crystal	symmetry	case	functional	remark	result	measured
La$_2$ScAlO$_6$	P2$_1$/c	-	DFT-r2SCAN	-	modulus of rigidity (G) 97 GPa; modulus of elasticity in tension 246 GPa	-
Na$_4$Li$_3$Ag$_2$Mg$_3$Te$_8$	P1	-	DFT-r2SCAN	-	heat of formation -0.93 eV atom⁻¹	-
K4PbI6	R-3c	-	DD-r2SCANH with spin-orbit coupling	-	DD-r2SCANH minimum direct gap minus fundamental gap 0.04 eV	-
Cu$_6$Au$_3$Si(22$\bar{3}$) surface	C2/m	-	DFT-r2SCAN	-	E$_{surf}$ 1.18 J/m^2	-
ZrPd3	P63/mmc	(20-21) surface	DFT-r2SCAN	-	vacuum work function 4.43 eV	-
Pb$_2$Sc$_{12}$N$_8$S$_3$	P$\bar{6}$m2	-	DFT-r2SCAN	-	modulus of rigidity (G) 91 GPa; modulus of elasticity in tension 220 GPa	-
Mg$_2$SnSiN$_4$(010) surface	Pc	-	r2SCAN+rVV10	-	E$_{vac}$ − E$_{VBM}$ 4.61 eV	-
beryllium aluminate	Fd$\bar{3}$m	-	r2SCAN+rVV10	-	heat of formation -3.23 eV atom⁻¹	BeAl2O4 (Pnma): formation enthalpy = -549.4 kcal/mol (298 K)
PtScO2	R-3m	-	DFT-r2SCAN	-	D$_{calc}$ 8.78 g/cm^3; energy above the lowest-energy combination of other phases 175 meV atom⁻¹; E$_{coh}$ 6.22 eV atom⁻¹; total DOS at the Fermi energy 0.11 per eV per atom	-
Ba$_8$O$_7$(O$_2$)	P4/mbm	-	DFT-r2SCAN	-	heat of formation -2.62 eV atom⁻¹	-
CuScTi2S6	I41/amd	-	DFT-r2SCAN	-	modulus of rigidity (G) 36 GPa; modulus of elasticity in tension 94 GPa	-
cadmium chloride	P4$_2$/mnm	-	r2SCAN+rVV10	-	D$_{calc}$ 4.07 g/cm^3; energy above the lowest-energy combination of other phases 24 meV atom⁻¹; E$_{coh}$ 2.72 eV atom⁻¹	CdCl2 (R-3m): density = 4.05 g/cm³ (298 K), cohesive energy = 2.53 eV per atom
Bi$_{23}$MoAs$_8$Te$_{24}$(110) surface	P1	-	r2SCAN+rVV10	may be polar	E$_{surf}$ 0.43 J/m^2	-
Y$_2$WN$_4$	Pnma	-	DFT-HSE06	-	heat of formation -1.34 eV atom⁻¹	-
MgGaAl(210) surface	Pnma	-	DFT-r2SCAN	-	vacuum work function 3.98 eV	-
Y3Ge2Te	Pmmn	-	DFT-r2SCAN	-	bulk modulus B 70 GPa	-